First-principles data

SG4 run on Ag₈Sb [#139] (remark: doubtful: it includes the strain energy of another functional's geometry) finished: formation energy = 0.01 eV/atom
optPBE-vdW run on AlMn₂O₆ [#162], (101̄0) surface plane, film thickness 16.3 Å (remark: doubtful: it includes the strain energy of another functional's geometry) finished: surface energy = 1.87 J/m2
WC run on BaLa2S4 [Cmcm], neutral S vacancy (next to 3 La), 28-atom cell, from the pure elements (remark: doubtful: it includes the strain energy of another functional's geometry) finished: formation energy = 4.57 eV
PBEsol run on CuK₂O₂ [#139] finished: density of states within about 0.2 eV of the Fermi level = 0.823 states/eV per atom, spin polarisation near the Fermi level = -99.85 %, shear modulus (Hill average) = 15.23 GPa, Young's modulus (Hill average) = 39.53 GPa, elastic constant C11 = 42.25 GPa, elastic constant C12 = 24.20 GPa
MS-PBEl run on Cd₂GeP₄Pb [#82] finished: volume = 25.1 Å³/atom
HSE06 run on IPdTe [#131] finished: theoretical band gap = 0.00 eV
PBE0 run on AsAu₄K₂PSe₈ [#16] finished: onset of strong absorption (10 per μm) = 3.131 eV, reflectance at 589 nm = 20.35 %, refractive index at 589 nm = 2.644, extinction coefficient at 589 nm = 0.007, refractive index at 193 nm = 1.839, extinction coefficient at 193 nm = 1.530
HSE06 run on Mg2Cd3S4Te [I-4m2], Ga substituting for Cd (next to 4 S), 1 in 15 (remark: doubtful) finished: net spin moment of the cell = 0.250 μB, largest spin moment on one atom = 0.051 μB